[r²SCAN] clean MgO(100) after replacing O with 2 F at 0.7 nm⁻², recoil ejection of MgF from the surface, outward-normal kick to the whole MgF group incl. shared ligands, 4 Mg-O, 1 Mg-F and 1 F-Mg bonds to the surface, Mg 1.41 Å below the highest atom, 1.41 nm² cell, 0 K (remark: on a coarse k-mesh that may miss the band edges): calculated band gap of the slab (before the kick) = 4.19 eV
[harmonic transition-state theory on RPBE//rev-vdW-DF2] the reaction SiH3Cl* → SiH3* + Cl* on Si-terminated MnP-type RhSi(011) (axes b < a < c) precovered with 4.4 CH2CHCH2 per nm², 1.58 nm² cell (remark: the layer rearranges into a higher form than its reference, and a lower one may exist; the path may rise further; only an estimate, as no saddle converged): log10 of the backward rate constant in s⁻¹ (300 °C, per site at unit coverages) = 4.2, log10 of the reaction probability per collision from the gas (300 °C, if the layer doesn't block it) = -23.6
[HSE06] rhombohedral TiBaO3, Cu_Ti center (remark: this charge state isn't settled): distance from the Cu atom to its nearest neighbour, O (charge +1) = 1.98 Å, displacement of the Cu atom from the lattice site (charge +1) = 0.29 Å
[DD-PBE0 on HSE06 geometries] alpha-GaN, Fe_Ga–Ca_Ga pair, charge 0, spin 2, about Cs symmetry, nucleus: Ga with 4 N at 1.94 to 1.96 Å, 3.21 Å from the atom with the most spin, mean of 2 alike (remark: the isotropic part lacks core polarization): isotropic ⁶⁹Ga hyperfine coupling a = 10.3 MHz, axial ⁶⁹Ga hyperfine coupling b (A∥ = a + 2b) = 1.55 MHz
[r2SCAN+rVV10 on r2SCAN geometries] an extra Pt atom in hydrogenated amorphous silicon nitride (SiN:H) with 20% H, charge +2, Fermi level at mid-gap, mean over cells' lowest sites (remark: not checked against measurements; the glass is a bond-switching model; the glass settled further in some cells; charge or spin leaves the guest in some cells): solution energy (against bulk Pt) = 3.47 eV, solution energy (against a free Pt atom) = -2.64 eV
[PBEsol ΔSCF on r2SCAN+rVV10 geometries] HfO2(001) (monoclinic, clean surface), surface Hf atom (bonded to 6 O, and to Cl of the adsorbate; 1.0 Å below the adsorbate-free surface's top heavy atom) beside reacted TaCl5 (split into Cl4Ta (on Hf and O) and Cl (on Hf)), areal coverage of 0.95 per square nanometer (remark: its lab check passed, but had no case like this; the surface is metastable, as it has a lower form; other products may be lower; less sure for a transition metal in a compound): core-level Hf 4f7/2 binding-energy shift (relative to the substrate's own line) = 0.31 eV
[rev-vdW-DF2] adsorbed AlH(N(CH3)2)2 on RuAl(110) (Al/Ru termination) (remark: this method missed its lab check on binding energies): harmonic free energy of adsorption at 10 Pa (200 °C) = -2.02 eV, harmonic free energy of adsorption at 10 Pa (300 °C) = -1.70 eV, harmonic free energy of adsorption at 10 Pa (400 °C) = -1.39 eV
[r2SCAN+rVV10] Au cluster of 3 atoms on β-Si3N4(10-10) carrying 4.5 NH2/nm² and 4.5 NH/nm², before reaction with the surface (remark: this method missed its lab check; may include a change of the surface itself): energy of the heaped or upright form less the flat-lying form = 0.77 eV